{"compound": "paratellurite (TeO2)", "system": "substitutional Sb impurity at the Te site", "method": "the study of a defect (r2SCAN, against HSE06's band edges, with one trapped carrier's self-interaction removed)", "E_f(defect) at E_F = (E_V + E_C)/2 for the most favorable chemical potentials [eV]": 0.54}
{"compound": "TiTaN2", "space_group": "P6_3/mmc, #194", "method": "r²SCAN", "modulus of rigidity (G) [GPa]": 190, "Young's modulus of elasticity [GPa]": 474}
{"compound": "CsZr3Bi5", "space_group": "P6/mmm", "method": "r2SCAN+rVV10", "enthalpy of formation [eV per atom]": -0.42}
{"compound": "eta-Hf3N2", "method": "r²SCAN", "magnetic moment per atom [Bohr magnetons per atom]": 0.00}